DFT results

According to PBE0-D3(BJ)//ωB97X-D3(BJ), the gas-phase dissociative ionization e⁻ + Hf(NMe2)2(NEtMe) → Hf(NMe2)2 + NEtMe⁺ (rearranged) + 2 e⁻ (remark: not checked against measurements) has a reaction threshold energy from thermochemistry at 0 K of 9.01 eV.
According to r²SCAN, one impact of a neutral 15 eV Ar atom on NH2- and NH-containing a-Si3N4 in a rearranged atomic configuration (incident along the normal, aimed at a point 0.1 Å from the highest Si atom, on a line that passes 0.60 Å from H 0.7 Å above the top and 0.66 Å from N at the top, slab at 0 K, at the moment of the greatest force on the projectile) (remark: not checked against measurements; one trajectory, not a mean; a learned potential made the glass) has a relative potential energy (reference: substrate at rest, projectile far from the surface) of 5.07 eV.
At the r²SCAN+rVV10 level, monoclinic (P21/c) ZrO2 with Ti on 6.25% of the cation sites (clamped to the polar phase's (111) plane at +3% biaxial strain, in its own lowest orientation, one quasi-random Zr30Ti2O64 cell) (remark: not checked against measurements) shows a mean static dielectric constant at fixed strain of 23.1, a static relative permittivity perpendicular to the film plane, strain held fixed, long axis inclined about 55° and twofold axis about 55° to the normal, the normal within the obtuse monoclinic angle of 23.4, an average ion-clamped dielectric constant ε∞ of 5.13, a smallest principal component of the clamped static dielectric tensor of 18.2, an intermediate principal value of the clamped static dielectric tensor of 24.4 and a highest principal static relative permittivity at constant strain of 26.8.
At the r²SCAN level, a substitutional B impurity at the Ge site in zinc-blende SiGe (chemically ordered alloy, defect charge -1) (remark: such values missed their lab check; one k-point can split like atoms by about 0.3 eV) shows an average change in germanium 2p binding energy from its perfect-crystal value for 11 atoms 3.8 Å from the defect center (initial-state approximation) of -0.26 eV.
At the HSE06 level, a Si dangling bond (backed by three O) with added H near the interface of nitrided SiO2 on Si(001) (at a depth of 5.9 Å in amorphous SiO2 from interface 1) (remark: one site in one model; a lower structure may be missing; this method missed its lab check) shows a binding energy (positive if bound) relative to interstitial H 5.2 Å into the amorphous SiO2 (Fermi level at the VBM of Si) of 2.67 eV, a binding energy (positive if bound) relative to interstitial H 5.2 Å into the amorphous SiO2 (Fermi level at mid-gap of Si) of 3.41 eV and a binding energy (positive if bound) relative to interstitial H 5.2 Å into the amorphous SiO2 (Fermi level at the CBM of Si) of 3.17 eV.
At the transition-state theory on optB88-vdW//r²SCAN+rVV10 level, tetrakis(dimethylamido)hafnium adsorbed on a full inhibitor layer of trimethylamine (bound by NMe3 → C3H8N* + ½ H2; 3.2 per nm²), less one molecule per cell, on pristine Ru(0001) (at a gas pressure of 10 Pa, in a 1.57 nm² simulation cell) (remark: not checked against measurements; with estimated vibrations) shows a log10(θ) at adsorption-desorption equilibrium for the intact molecule, 250 °C, reactions ignored of -4.7.
At the PBE0-D3(BJ)//ωB97X-D3(BJ) level, the gas-phase dissociative ionization e⁻ + GeCl(NMe2) → Ge(NMe2) + Cl⁺ + 2 e⁻ (remark: not checked against measurements) shows a reaction threshold energy from thermochemistry at 0 K of 17.16 eV.
According to r²SCAN ΔSCF on r²SCAN+rVV10 geometries, an Al atom (in C6H19AlHfN3O2; bonded to 2 O, and to 2 O of the surface) of the adsorbed product of the step Al-O-H* + Hf(NMe2)4 → Al-O-Hf(NMe2)3* + HNMe2 (earlier: AlMe3 monomer binds at O-H and loses Me as CH4, then H2O replaces the grafted group's Me with OH, releasing CH4 (twice)) on α-cristobalite SiO2(101) with 4.9 single silanols per nm² (coverage 0.61 per nm²) (remark: its lab check passed, but had no case like this; its calibration, in a metal, may not carry over; the product may have lower forms) has an Al 2p3/2 core-level binding energy (CLBE, from the surface's pre-adsorption vacuum level, aligned to one measured peak) of 80.01 eV.
According to r²SCAN, N at a vacancy trap site in hexagonal Zr in P63/mmc (nearest neighbors of N: 5 Zr) (remark: not checked against measurements; a site further from the vacancy may bind it more) has an interstitial N–vacancy binding energy without zero-point correction (positive = attractive) of -0.53 eV and an E_bind(N_i–vacancy) incl. ZPE (attraction positive) of -0.52 eV.
At the r²SCAN+rVV10//rev-vdW-DF2 level, BHCl2_ads on copper (111) (remark: the same calculation in rev-vdW-DF2 missed its lab check on binding energies) shows a G_ads (harmonic), 10 Pa, 200 °C of 0.15 eV, a G_ads (harmonic), 10 Pa, 300 °C of 0.40 eV and a G_ads (harmonic), 10 Pa, 400 °C of 0.65 eV.
According to r²SCAN, an O atom (bonded to 4 In; 3.81 Å from the defect) at an O vacancy holding one H (charge +1; as H on metal; the missing O was bonded to 3 In and 1 Zn; nearest metals Zn at 2.0 Å, In at 2.2 Å, In at 2.2 Å, In at 2.7 Å and Zn at 3.3 Å) in amorphous InZnO_x (In/Zn = 1/1) (remark: not checked against measurements; a learned potential made the glass; without the cell's charged background, about 0.2 eV higher per unit of positive charge; with the core hole its sign may differ) has an initial-state chemical shift of the O 1s binding energy from its mean in the defect-free film of -0.04 eV and an O 1s binding energy shift in the initial-state approximation, relative to the same atom without the defect of 0.12 eV.
According to r²SCAN+rVV10, the ligand transfer F* + Si(CH3)4 → CH3* + SiF(CH3)3, which hands CH3 to a top Al atom (originally bonded to 5 F) on α-AlF3(01-12) (CN = 5 site) (1.92 nm² supercell) (remark: not checked against measurements) has an adsorption energy E_ads prior to reaction, with negative values for exothermic adsorption of -0.94 eV, a ΔE_rxn (separated reactants → separated products) of 1.20 eV, a final-state energy before desorption, relative to the separated reactants of -0.60 eV and a desorption energy of the product molecule of 1.80 eV.